Computed values

Task: estimate the r²SCAN result for monoclinic Pd4Mg2Ca3 (C2/m).
Answer: mean Bader charge (Ca) 1.36 e, mean Bader charge (Mg) 1.37 e and mean Bader charge (Pd) -1.70 e

Q: What does r2SCAN with spin–orbit coupling give for hexagonal Ru2Ca (P63/mmc)?
A: The magnetic anisotropy constant is 1.13 MJ/m³, the magnetic anisotropy energy is 0.19 meV per magnetic atom and the spin magnetisation is 0.19 T.

Q: What does r²SCAN give for cubic GeV4Te4S4 (F-43m)?
A: The quadrupole coupling size (V) is 2.86 MHz, the highest NQR line (V) is 0.608 MHz, the field gradient Vzz (Te) is 45.9 ×10²¹ V/m², the field gradient's asymmetry (Te) is 0.02, the field gradient Vzz (S) is -3.46 ×10²¹ V/m² and the field gradient's asymmetry (S) is 0.11.

Task: estimate the r2SCAN+rVV10 result for Ge3SeS2 (P21/m).
Answer: electron effective mass 0.22 electron masses

Task: estimate the r²SCAN result for Ba2Mg3Ga2 (C2/m).
Answer: reflectance (450 nm) 52 %, reflectance (550 nm) 54 %, reflectance (633 nm) 50 % and reflectance (650 nm) 49 %

Task: estimate the r²SCAN result for HfZrZn2Ga2 (P-3m1).
Answer: nearest neighbours (Zn–Ga) 2.46 Å, nearest neighbours (Hf–Zn) 2.91 Å and nearest neighbours (Zr–Ga) 2.95 Å

Q: What does r²SCAN give for monoclinic GaRhY2 (P21/m)?
A: The interband ε2 (3 eV) is 11 and the interband ε2 (5 eV) is 6.2.

Task: estimate the r2SCAN+rVV10 result for monoclinic VCrTe4 (C2/m).
Answer: sizes of spin moments (with spin-orbit coupling, Cr) 2.98 μB, sizes of spin moments (with spin-orbit coupling, V) 1.63 μB, sizes of spin moments (with spin-orbit coupling, Te) 0.17 μB and net spin moment (with spin-orbit coupling) 3.92 μB per formula unit

Task: estimate the r2SCAN+rVV10 shifted to the HSE06 gap result for monoclinic Np2LiNa3Se6 (C2/m).
Answer: refractive index at long wavelengths 2.40, electronic permittivity 5.76, refractive index at 589 nm 2.65, birefringence at long wavelengths 0.177, birefringence at 589 nm 0.306 and onset of direct absorption at 1 per μm 2.29 eV

Task: estimate the r²SCAN result for orthorhombic Ga2GeS4 (Cccm).
Answer: electrons per atom (filled shells, S 3p) 4.6 and band centre from the valence band top (filled shells, S 3p) -2.27 eV

Q: What does r²SCAN give for monoclinic Au3Pd4Ti2 (C2/m)?
A: The elastic constant (C11) is 266 GPa, the elastic constant (C12) is 162 GPa, the elastic constant (C13) is 127 GPa, the elastic constant (C22) is 233 GPa, the elastic constant (C23) is 161 GPa and the elastic constant (C33) is 241 GPa.

Q: What does HSE06 give for BaBe(AsO4)F (Cc)?
A: The calculated band gap is 6.7 eV.